crystal  space group  system  method  remark  result
an extra Ni atom in amorphous Si4O5N2  -  charge +1, mean over cells  r²SCAN+rVV10 on r²SCAN geometries  not checked against measurements; a learned potential made the glass  barrier to migrate 10 Å from its lowest site 1.83 eV
AlN  -  Ti-on-Al substitution next to a Si-on-Al substitution, charge -1, spin 3/2, about C1 symmetry, nucleus: Si with 4 N at 1.68 to 1.79 Å, part of the defect, 3.21 Å from the atom with the most spin  DD-PBE0 on HSE06 geometries  -  net spin on the atom (in its Voronoi cell) 0.032 electrons
clean Cu(100)  -  Cl atom (in Cl5Si2; bonded to Si, and to Cu of the surface; Cl-Si 2.09 Å, Cl-surface Cu 2.60 Å) of reacted Si2Cl6 (split into Cl5Si2 (on Cu) and Cl (on Cu)), at a coverage of 0.99/nm²  r²SCAN+rVV10  other products may be lower  height above the adsorbate-free surface's top heavy atom 2.6 Å
Al3Sc  #221  solute Cd atoms, chemical potentials bounded by the elemental phases or spontaneous vacancy formation, competing compounds not considered  RPBE on r²SCAN geometries  the same calculation in r2SCAN missed its lab check  equilibrium activation energy of diffusion by Al vacancies, from its most stable site (Al-rich) 2.25 eV; equilibrium activation energy of diffusion by Al vacancies, from its most stable site (Sc-rich) 1.67 eV
β-Si3N4(0001) with 6.0 NH2 and 6.0 NH per nm², after adding 1.3 HF per nm²  -  recoil ejection of H from the surface, kick along the outward normal to the H atom and not to its ligands, which has 1 H-F bond to the surface or its ligands and lies 1.54 Å below the highest atom, 1.50 nm² cell at 0 K  RPBE on r²SCAN geometries  not checked against measurements  frozen-atom removal energy (to take neutral H far away with every atom frozen) 4.99 eV
the reaction Al(dmap)(CH3)2* → Al(CH3)2* + dmap* on Al-terminated NiAl(100)  -  dmap: 1-dimethylamino-2-propoxide  rev-vdW-DF2  this method puts whole depositions too far uphill  reaction energy (each species adsorbed separately) -0.13 eV
TiSi2  #63  P interstitial, other low-lying configuration, P substitutes for a kicked-out Si, 3 Si and 4 Ti nearest neighbours, Si sublattice distorted, 0.38 Å off nearest ideal Si site  r²SCAN  not checked against measurements; the lowest interstitial has a host atom off its site, which may take a high barrier to reach  relative energy (above r2SCAN's most stable site, which has P next to 2 Si and 6 Ti, host Si displaced off the lattice sites; without zero-point energy) 0.06 eV
Aurivillius-phase SrBi2Ta2O9  #36  N interstitial  r²SCAN with HSE06 band edges  a lower state may be missing  highest stable charge 5 e; lowest stable charge -3 e